At the DFT-r2SCAN level, MnP-type NiGe ((010) biaxial strain, ε∥ = +1.6%, ε⊥ = 0) shows an average nearest-neighbor distance of 2.344 Å, a shortest Ge nearest-neighbour distance of 2.344 Å and a maximum first-shell Ge–neighbour separation r_max of 2.514 Å.
According to DFT-PBEsol, BaMnAs in P4/nmm (on the lattice of BaMnP) has an average nearest-neighbor distance of 2.631 Å and an average As-site bond length (4 nearest neighbors) of 2.378 Å.
According to DFT-r2SCAN, Sr2Cr3As2O2 in I-4m2 (-3% biaxial strain in the (001) plane, other dimensions held) has an average nearest-neighbor distance of 2.338 Å, a shortest O nearest-neighbour distance of 1.965 Å and a maximum first-shell O–neighbour separation r_max of 1.965 Å.
According to DFT-r2SCAN, Mo2TaN in C2/m, monoclinic (using the TaV2N cell parameters) has an average nearest-neighbor distance of 2.023 Å and an average Mo-site bond length (2 nearest neighbors) of 2.032 Å.
According to r2SCAN+D3(BJ), HfVS4 in P-6m2, hexagonal (using the WHfS4 cell parameters) has an average nearest-neighbor distance of 2.457 Å and an average V-site bond length (6 nearest neighbors) of 2.407 Å.
According to DFT-PBEsol, AgSb3 in P4/mmm, tetragonal (using the AgIn3 cell parameters) has an average nearest-neighbor distance of 3.037 Å and an average Sb-site bond length (12 nearest neighbors) of 3.215 Å.
According to DFT-r2SCAN, Ga2SiSe in I-42d, tetragonal (using the Ga2SiTe cell parameters) has an average nearest-neighbor distance of 2.512 Å and an average Se-site bond length (4 nearest neighbors) of 2.666 Å.
At the DFT-r2SCAN level, Al2S2Te in I4_1md, tetragonal (using the Ga2S2Te cell parameters) (remark: doubtful: two programs disagree under PBEsol) shows an average nearest-neighbor distance of 2.339 Å.